Simulation summary

triclinic C17 O31 S3 (P1, no. 1) / r²SCAN+rVV10 / ρ 1.71 g/cm³ / formation energy ΔEcp relative to the most competing phases 39 meV/atom / crystal binding energy relative to isolated atoms 5.70 eV per atom
orthorhombic Dy1 O6 Tm3 (Ibca, no. 73), neutral O vacancy (VO), O-rich limit / r2SCAN / ΔEf 7.20 eV
rhombohedral Al3 Li3 Mg1 Mn1 O8 (R-3m, no. 166) / r²SCAN+U / compression modulus 160 GPa
cubic As1 Nb1 Os1 (F-43m, no. 216) / HSE06 / computed Eg^dir 2.18 eV / computed Eg (with SOC) 0.92 eV
1T-RhTe2(0001) slab (P-3m1, no. 164) / r²SCAN+rVV10 / specific surface energy 0.41 J m-2
HfTiW4 (F-43m) / r2SCAN / modulus of rigidity (G) 99 GPa / Young's modulus E 259 GPa
rhombohedral O3 Sn2 (R-3, no. 148) / rev-vdW-DF2 / total magnetic moment per atom 0.00 μB per atom
hexagonal Ba3 Ga1 N3 (P63/m, no. 176) / DD-RSH-CAM with spin-orbit coupling / computed VBM–CBM gap 1.42 eV
rhombohedral S1 Se1 Tb2(01-12) slab (R3m, no. 160) / RPBE / adsorption energy of intact N2 (RPBE) -1.22 eV
triclinic F4 O20 Sb1 Sr8 Ta3 Zn4 (P-1, no. 2) / r²SCAN+rVV10 / total magnetic moment per atom 0.00 μB per atom
rhombohedral As1 Ca1 Ga1 Li1 S1 (R-3m, no. 166) / r2SCAN / mean atomic volume 20.7 Å^3/atom
rhombohedral Ca1 I1 P1 Sr1 (R3m, no. 160) / HSE06+D3 / computed Eg^dir 2.43 eV / computed Eg (with SOC) 2.16 eV / ρ 3.92 g/cm³ / formation energy ΔEcp relative to the most competing phases 6 meV/atom
cubic Ba1 O6 Rh1 Sr1 Ta1(210) slab (F-43m, no. 216) / r2SCAN (remark: may be polar) / specific surface energy 1.69 J m-2
monoclinic Cs20 Cu8 Li2 Mo1 Nb8 Te40 Ti1 (C2, no. 5) / r2SCAN / total magnetic moment per atom 0.00 μB per atom
KIr2Ge2 (I4/mmm), (001) surface / r2SCAN / specific surface energy 0.39 J m-2
monoclinic Hf1 Mg1 O6 Sm2(111) slab (P21/c, no. 14), against: GaAs / band alignment (HSE06, as a correction to r²SCAN) (remark: 4f levels left out) / ΔEc relative to GaAs (HSE06) 2.55 eV / HSE06 valence band offset (hole barrier) from GaAs 2.32 eV / lower of the electron and hole barriers from GaAs (HSE06, most stable facet) 2.32 eV